Within HSEsol+SOC, the (11-20) surface of Cd2In2O5 (space group R3m) (5.3 Å film) is found to have a calculated Eg of 1.8 eV.